Computed values

| compound | space group | case | theory | remark | surface energy per unit area [J/m²] |
|---|---|---|---|---|---|
| Ba5Ge3 | P4/ncc | (112) surface | r2SCAN meta-GGA | - | 0.5 |
| orthorhombic CdAgCsS2(010) | Cccm, No. 66 | - | r2SCAN+rVV10 | may be polar | 0.9 |
| tetragonal U2KS2F4(101) | I4/mmm, No. 139 | - | r2SCAN meta-GGA | - | 0.6 |
| trigonal Ni7Mo3Nb2P11S2(0001) | P3m1, No. 156 | no spin | r2SCAN meta-GGA | - | 0.0 |
| orthorhombic Cu4Nd3Ge4(011) | Immm, No. 71 | - | r2SCAN meta-GGA | - | 1.2 |
| triclinic Zr11HgPb12O36(10-1) | P1, No. 1 | - | r2SCAN meta-GGA | - | 0.9 |
| tetragonal TiAl3 (titanium trialuminide) | I4/mmm, No. 139 | (116) surface plane | r2SCAN meta-GGA | - | 1.7 |
| orthorhombic InBiSr2S5(001) | Cmc2_1, No. 36 | - | r2SCAN+rVV10 | perhaps lowered by a distortion | 0.7 |
| monoclinic TaHfTh2ON5(10-1) | Pc, No. 7 | - | r2SCAN meta-GGA | - | 1.8 |
| trigonal BiSr4LiTe3(10-16) | P-3m1, No. 164 | - | r2SCAN+rVV10 | - | 0.5 |
| cubic PtThGe(100) | F-43m, No. 216 | - | r2SCAN meta-GGA | - | 1.2 |
| Ag2In2SeS3 | C2 | (001) surface | r2SCAN+rVV10 | - | 0.5 |